Computed values

## CH2C(O)CHCO(a) → CH2C(CH)O(a) + CO(a) on the ruthenium (0001) surface
harmonic transition-state theory on optB88-vdW//rev-vdW-DF2 results
remark: the same calculation in rev-vdW-DF2 missed its lab check on barriers
lg(k_fwd/s⁻¹) at 200 °C: 4.2
lg(k_fwd/s⁻¹) at 300 °C: 6.0
lg(k_fwd/s⁻¹) at 400 °C: 7.2
log10(k_rev/s⁻¹) at 300 °C, per site at unit coverages: 3.0

## δ-Ni2Si(100) (axes b < a < c), Ni-terminated: cyclo[CCHCHCHCH]* → cyclo[CCCHCHCH]* + H*
harmonic transition-state theory on RPBE//rev-vdW-DF2 results
lg(k_fwd/s⁻¹) at 200 °C: 6.4
lg(k_fwd/s⁻¹) at 300 °C: 7.7
lg(k_fwd/s⁻¹) at 400 °C: 8.5
log10(k_rev/s⁻¹) at 300 °C, per site at unit coverages: 9.0

## elementary step HCOOH* + F* → HCOO* + HF* on Ir(111)
harmonic transition-state theory on optB88-vdW//rev-vdW-DF2 results
remark: the same calculation in rev-vdW-DF2 missed its lab check on barriers; a lower minimum lies just before the saddle
log10 k_fwd (s⁻¹ per site, unit coverages) at 200 °C: 13.0
log10 k_fwd (s⁻¹ per site, unit coverages) at 300 °C: 13.1
log10 k_fwd (s⁻¹ per site, unit coverages) at 400 °C: 13.1

## the reaction HCl* → Cl* + H* on Si-terminated TaSi2(10-12)
harmonic transition-state theory on RPBE//rev-vdW-DF2 results
lg(k_fwd/s⁻¹) at 200 °C: 10.2
lg(k_fwd/s⁻¹) at 300 °C: 10.4
lg(k_fwd/s⁻¹) at 400 °C: 10.6
log10(k_rev/s⁻¹) at 300 °C, per site at unit coverages: 2.2
log10 γ at 300 °C, γ = reaction probability per gas-surface collision: -3.9